DFT results

With HSE06, we obtain for MgHg2S3 (Cc) an E_onset (α = 10 μm⁻¹) of 2.869 eV, a R at 589 nm of 20.69 %, a refractive index n (λ = 589 nm) of 2.614, a k (589 nm) of 0.351, a refractive index n (λ = 193 nm) of 2.413 and a k (193 nm) of 0.842. With r²SCAN+D3(BJ), we obtain for trigonal Ti₂Zr₂S₇Se (P3m1) an E_onset (α = 10 μm⁻¹) of 1.438 eV, a R at 589 nm of 42.25 %, a refractive index n (λ = 589 nm) of 3.745, a k (589 nm) of 1.850, a refractive index n (λ = 193 nm) of 1.825 and a k (193 nm) of 1.891. Calculations on orthorhombic CO (carbon monoxide) (Pnma) (at 0.5 GPa) with GW (G0W0 from HSE06) yield an E_onset (α = 10 μm⁻¹) of 11.65 eV and a k (589 nm) of 0.000. Calculations on spinel nickel germanate (at 2.5 GPa) with HSE06 yield an E_onset (α = 10 μm⁻¹) of 5.284 eV, a R at 589 nm of 10.03 %, a refractive index n (λ = 589 nm) of 1.927, a k (589 nm) of 0.000, a refractive index n (λ = 193 nm) of 2.125 and a k (193 nm) of 0.484. Calculations on monoclinic Bi₃GaS₃Te₃ (Pm) ((001) in-plane biaxial strain of +1.2%) with r²SCAN+rVV10 yield an E_onset (α = 10 μm⁻¹) of 1.779 eV, a R at 589 nm of 47.47 %, a refractive index n (λ = 589 nm) of 5.035, a k (589 nm) of 1.387, a refractive index n (λ = 193 nm) of 0.967 and a k (193 nm) of 1.554. With HSE06, we obtain for monoclinic Na₂YAsO₄ (P2/m) an E_onset (α = 10 μm⁻¹) of 4.463 eV, a R at 589 nm of 14.35 %, a refractive index n (λ = 589 nm) of 2.220, a k (589 nm) of 0.000, a refractive index n (λ = 193 nm) of 2.024 and a k (193 nm) of 0.898. With DSH, we obtain for tetragonal Li₂CuPS₄ (I4̄2m) an E_onset (α = 10 μm⁻¹) of 3.785 eV, a R at 589 nm of 17.33 %, a refractive index n (λ = 589 nm) of 2.426, a k (589 nm) of 0.000, a refractive index n (λ = 193 nm) of 2.415 and a k (193 nm) of 0.879. Calculations on cubic Li₃AsO₄ (lithium arsenate) (P4̄3n) ((001) in-plane biaxial strain of +3%) with rMGGAC yield an E_onset (α = 10 μm⁻¹) of 6.008 eV, a R at 589 nm of 6.329 %, a refractive index n (λ = 589 nm) of 1.672, a k (589 nm) of 0.000, a refractive index n (λ = 193 nm) of 2.027 and a k (193 nm) of 0.255. With HSE06+D3(BJ), we obtain for tetragonal ZnSeO₄ (zinc selenate) (I4₁/a) (+1.5% strain applied along the [100] axis) an E_onset (α = 10 μm⁻¹) of 5.457 eV, a R at 589 nm of 9.521 %, a refractive index n (λ = 589 nm) of 1.893, a k (589 nm) of 0.000, a refractive index n (λ = 193 nm) of 2.220 and a k (193 nm) of 0.380. With r2SCAN, we obtain for monoclinic AgGaOS (P2₁/c) an E_onset (α = 10 μm⁻¹) of 3.224 eV, a R at 589 nm of 18.40 %, a refractive index n (λ = 589 nm) of 2.490, a k (589 nm) of 0.162, a refractive index n (λ = 193 nm) of 2.094 and a k (193 nm) of 1.644. With SCAN0, we obtain for Hg2GeS4 (I-42m) an E_onset (α = 10 μm⁻¹) of 3.612 eV, a R at 589 nm of 18.73 %, a refractive index n (λ = 589 nm) of 2.526, a k (589 nm) of 0.000, a refractive index n (λ = 193 nm) of 2.067 and a k (193 nm) of 1.205. With TPSSh, we obtain for hexagonal CuCNSe (P6₃mc) (lattice parameters set to CuCNS values) an E_onset (α = 10 μm⁻¹) of 3.913 eV, a R at 589 nm of 16.37 %, a refractive index n (λ = 589 nm) of 2.359, a k (589 nm) of 0.000, a refractive index n (λ = 193 nm) of 1.736 and a k (193 nm) of 1.307. As measured, CaZrO3 (Pnma) has a refractive index of 2.06 (orthorhombic perovskite, at 589 nm, greatest principal value). Calculations on orthorhombic calcium zirconate with PBEsol yield an E_onset (α = 10 μm⁻¹) of 4.393 eV, a R at 589 nm of 15.03 %, a refractive index n (λ = 589 nm) of 2.267, a k (589 nm) of 0.000, a refractive index n (λ = 193 nm) of 2.112 and a k (193 nm) of 1.543. With HSE06, we obtain for orthorhombic Cs₄Cu₂PBi (Amm2) an E_onset (α = 10 μm⁻¹) of 2.264 eV, a R at 589 nm of 27.86 %, a refractive index n (λ = 589 nm) of 3.226, a k (589 nm) of 0.168, a refractive index n (λ = 193 nm) of 1.069 and a k (193 nm) of 1.155. Calculations on Li2BaSiO4 (I-42m) (-1% biaxial strain in the (100) plane) with GW (G0W0 from HSE06) yield an E_onset (α = 10 μm⁻¹) of 8.651 eV, a R at 589 nm of 6.185 %, a refractive index n (λ = 589 nm) of 1.662, a k (589 nm) of 0.000, a refractive index n (λ = 193 nm) of 1.817 and a k (193 nm) of 0.000. Calculations on tetragonal HfTiGe₂O₈ (I4̄) with vdW-DF2 yield an E_onset (α = 10 μm⁻¹) of 2.562 eV, a R at 589 nm of 21.31 %, a refractive index n (λ = 589 nm) of 2.715, a k (589 nm) of 0.000, a refractive index n (λ = 193 nm) of 1.883 and a k (193 nm) of 1.076.